Computed values

| crystal | space group | case | theory | result | experiment |
|---|---|---|---|---|---|
| Hg3BiI3 | Pm | -3% uniaxial strain along [010] | r²SCAN | R(589 nm) 27.91 %; 589 nm refractive index 3.045; optical constant k at λ = 589 nm 0.731; 193 nm refractive index 1.689; optical constant k at λ = 193 nm 1.510 | - |
| Zr$_{4}$AgC$_{2}$Bi | No. 187 | - | GGA-PBEsol | R(589 nm) 49.57 %; 589 nm refractive index 2.811; optical constant k at λ = 589 nm 2.788; 193 nm refractive index 1.847; optical constant k at λ = 193 nm 2.331 | - |
| Mo3P2 | P4/mbm | - | LAK | R(589 nm) 67.95 %; 589 nm refractive index 2.652; optical constant k at λ = 589 nm 4.445; 193 nm refractive index 2.281; optical constant k at λ = 193 nm 2.302 | - |
| CaAuAs | No. 187 | uniaxial [1$\bar{1}$00] strain of +1.2% | GGA-PBEsol | R(589 nm) 46.33 %; 589 nm refractive index 3.665; optical constant k at λ = 589 nm 2.356; 193 nm refractive index 1.640; optical constant k at λ = 193 nm 1.823 | - |
| TiCoSi | No. 62 | uniaxial [100] strain of +2% | GGA-PBEsol | R(589 nm) 57.14 %; 589 nm refractive index 3.666; 193 nm refractive index 1.789; optical constant k at λ = 193 nm 1.842 | - |
| Ga$_{2}$Al$_{3}$B$_{3}$P$_{8}$ | No. 187 | - | rev-vdW-DF2 | R(589 nm) 42.66 %; 589 nm refractive index 2.858; optical constant k at λ = 589 nm 2.248; 193 nm refractive index 1.304; optical constant k at λ = 193 nm 2.655 | - |
| Hg$_{3}$ZnS$_{2}$Se$_{2}$ | No. 35 | - | GGA-PBEsol | R(589 nm) 33.24 %; 589 nm refractive index 3.414; 193 nm refractive index 2.253; optical constant k at λ = 193 nm 1.594 | - |
| Hg2ZnSeTe2 | P3m1 | at 2 GPa | r²SCAN | R(589 nm) 33.32 %; 589 nm refractive index 3.458; 193 nm refractive index 1.719; optical constant k at λ = 193 nm 2.187 | - |
| Ti$_{4}$InSn | No. 187 | - | r²SCAN | R(589 nm) 54.95 %; 589 nm refractive index 3.324; optical constant k at λ = 589 nm 3.289; 193 nm refractive index 1.846; optical constant k at λ = 193 nm 2.349 | - |
| LiCoN | No. 31 | biaxially strained by +4.5% in the (010) plane | GGA-PBEsol | R(589 nm) 59.44 %; 589 nm refractive index 2.845; optical constant k at λ = 589 nm 3.643; 193 nm refractive index 1.404; optical constant k at λ = 193 nm 1.643 | - |
| PdAg$_{2}$Cu$_{3}$Sn$_{6}$ | No. 156 | - | GGA-PBEsol | R(589 nm) 79.39 %; 589 nm refractive index 1.844; optical constant k at λ = 589 nm 5.263; 193 nm refractive index 0.792; optical constant k at λ = 193 nm 1.939 | - |
| IrGe | No. 62 | at a pressure of 9 GPa | r²SCAN | R(589 nm) 39.27 %; 589 nm refractive index 3.584; optical constant k at λ = 589 nm 1.610; 193 nm refractive index 2.637; optical constant k at λ = 193 nm 2.329 | - |
| Ba$_{2}$GeO$_{4}$ (barium orthogermanate) | No. 139 | - | r²SCAN | R(589 nm) 12.75 %; 589 nm refractive index 2.111; optical constant k at λ = 589 nm 0.000; 193 nm refractive index 2.418 | Ba2GeO4 (orthorhombic, Pnma): refractive index = 1.87 (at 589 nm, greatest principal value) |
| Co3Ag4Cu | P2/m | - | r²SCAN | R(589 nm) 63.93 %; 589 nm refractive index 1.945; optical constant k at λ = 589 nm 3.591; 193 nm refractive index 1.108; optical constant k at λ = 193 nm 1.543 | - |
| TaPt$_{2}$Pd | No. 59 | - | MN12-L | R(589 nm) 54.35 %; 589 nm refractive index 4.506; optical constant k at λ = 589 nm 3.027; 193 nm refractive index 1.256; optical constant k at λ = 193 nm 2.287 | - |
| Ba$_{2}$YZrO$_{6}$ | No. 12 | biaxially strained by +1.5% in the (010) plane | r²SCAN | R(589 nm) 6.115 %; 589 nm refractive index 1.655; optical constant k at λ = 589 nm 0.052; 193 nm refractive index 2.618; optical constant k at λ = 193 nm 0.899 | - |
| Nb4PbGaC2 | P-6m2 | - | v2-sregTM | R(589 nm) 50.65 %; 589 nm refractive index 3.535; optical constant k at λ = 589 nm 2.844; 193 nm refractive index 1.824; optical constant k at λ = 193 nm 2.536 | - |
| W$_{5}$Mo$_{7}$ | No. 10 | biaxially strained by +2% in the (001) plane | LDA | R(589 nm) 60.56 %; 193 nm refractive index 0.816; optical constant k at λ = 193 nm 3.079 | - |
| Pd$_{4}$Au$_{5}$ | No. 12 | - | LDA | R(589 nm) 63.94 %; 193 nm refractive index 1.537; optical constant k at λ = 193 nm 1.480 | - |
| InLuGe2O7 | C2/m | on the lattice of InScGe2O7 | r²SCAN | R(589 nm) 9.342 %; 589 nm refractive index 1.880; optical constant k at λ = 589 nm 0.000; 193 nm refractive index 2.180; optical constant k at λ = 193 nm 0.363 | - |
| NiAg$_{8}$ | No. 139 | - | SG4 | R(589 nm) 82.13 %; 589 nm refractive index 0.886; optical constant k at λ = 589 nm 4.033; 193 nm refractive index 0.952; optical constant k at λ = 193 nm 1.369 | - |
| V$_{2}$C (divanadium carbide) | No. 62 | - | optB86b-vdW | R(589 nm) 57.40 %; 589 nm refractive index 4.032; optical constant k at λ = 589 nm 3.541; 193 nm refractive index 1.599; optical constant k at λ = 193 nm 2.684 | - |
| Mn$_{7}$Ru | No. 139 | using the V$_{7}$Ru cell parameters | r²SCAN | R(589 nm) 58.56 %; 589 nm refractive index 2.195; optical constant k at λ = 589 nm 3.314; 193 nm refractive index 1.126; optical constant k at λ = 193 nm 1.861 | - |
| TaCoSi | P-42m | - | r²SCAN+rVV10 | R(589 nm) 47.53 %; 589 nm refractive index 4.700; optical constant k at λ = 589 nm 1.828; optical constant k at λ = 193 nm 2.914 | - |
| TaCu5 | C2/m | - | GGA-PBEsol | R(589 nm) 59.94 %; 589 nm refractive index 2.632; optical constant k at λ = 589 nm 3.618; 193 nm refractive index 1.428; optical constant k at λ = 193 nm 2.056 | - |
| Pd4Cu2InGa | I4/mmm | - | GGA-PBEsol | R(589 nm) 62.10 %; 589 nm refractive index 2.413; optical constant k at λ = 589 nm 3.717; optical constant k at λ = 193 nm 1.710 | - |
| InGaSe2 | P42/m | - | r²SCAN | R(589 nm) 26.37 %; 589 nm refractive index 3.016; optical constant k at λ = 589 nm 0.505; 193 nm refractive index 1.665; optical constant k at λ = 193 nm 1.620 | - |
| K$_{2}$MoF$_{6}$ | No. 164 | - | GGA-PBEsol | R(589 nm) 5.738 %; 589 nm refractive index 1.630; optical constant k at λ = 589 nm 0.001; 193 nm refractive index 1.551 | - |
| SrCoCdGa$_{2}$ | No. 123 | - | r²SCAN | R(589 nm) 52.97 %; 589 nm refractive index 4.358; optical constant k at λ = 589 nm 2.891; 193 nm refractive index 1.002; optical constant k at λ = 193 nm 1.934 | - |
| Cd$_{3}$ZnS$_{3}$Se | No. 123 | - | SOGGA | R(589 nm) 33.37 %; 589 nm refractive index 3.719; optical constant k at λ = 589 nm 0.237; 193 nm refractive index 1.313; optical constant k at λ = 193 nm 1.921 | - |
| Pt5NiAu4 | P4/mmm | - | GGA-PBEsol | R(589 nm) 70.22 %; optical constant k at λ = 193 nm 1.468 | - |
| LuMn$_{2}$B$_{6}$ | No. 71 | - | r²SCAN | R(589 nm) 52.76 %; 589 nm refractive index 2.937; optical constant k at λ = 589 nm 3.061; 193 nm refractive index 2.036; optical constant k at λ = 193 nm 1.953 | - |